Simulation summary

At the PET-OMat-S (machine-learned potential) level, SrMgZnN2 (P2/c) (2/2 superlattice) shows a ΔHf of -0.54 eV per atom.

According to DFT (r2SCAN), ordered Hf0.5Ti0.5TaNbC3 (P3m1) (1/1 superlattice) has a N(E) within ~0.4 eV of EF of 0.292 states/eV per atom.

At the revPBE+D3 level, a two-dimensional (2D) nanosheet of SnS2 shows a ΔHf of -0.43 eV per atom.

According to DFT-PBE, ordered Sc0.5Al0.25Ga0.25N (P4/mmm) (1/1 superlattice) has a V/N of 10.5 Å³/atom.

According to DFT (r2SCAN), TiNbCo2Pt2Al2 (Pmmm) (2/2 superlattice) has a ΔHf of -0.53 eV per atom.

According to DFT-PBE, Hg2SSe (P-4m2) has a crystallographic density Dx of 7.362 g/cc, an average nearest-neighbor distance of 2.637 Å, a lattice parameter a of 4.337 Å, a lattice parameter c of 6.142 Å and a mean Hg–neighbor distance (4 nearest neighbors) of 2.658 Å.

At the DFT-PBE level, K2PtSe2 (Immm) shows a V/N of 28.3 Å³/atom.

At the DFT-PBE level, PdNiSiGe (Pm) (1/1 superlattice) shows a V/N of 14.5 Å³/atom.

At the PET-OMat-S (machine-learned potential) level, CsSnIBr2 (P4/mmm) shows a ΔHf of -1.27 eV per atom.

At the PW91 level, Cd2TeSe (C2/m) (remark: doubtful) shows a N(E) within ~0.4 eV of EF of 0.207 states/eV per atom.

According to r²SCAN+rVV10, a two-dimensional (2D) nanosheet of WSeTe (bilayer, one layer rotated by 180°, Se at the hollow site) has a calculated direct gap Eg,dir of 0.755 eV.

At the rev-vdW-DF2 level, ordered Sn0.5Ge0.5S0.25Se0.25Te0.5 (Pm) (2/2 superlattice) (remark: doubtful: the gap is so narrow that the bands may be inverted) shows an effective mass of electrons of 0.20 m₀.

At the revPBE level, In2GaSb3 (P3m1) shows a calculated energy band gap of 0.00 eV.

At the DFT-PBE level, Hf2N (P42/mnm) shows a N(E) within ~0.4 eV of EF of 0.422 states/eV per atom.

At the MACE-MPA-0 (machine-learned potential) level, Fe2PdPtNi4 (Pmm2) (1 + 1 superlattice) shows a V/N of 12.5 Å³/atom.

At the optB86b-vdW level, a sheet of InTe (two layers, turned 180°, Te over In) shows an E_vac − E_CBM of 4.30 eV.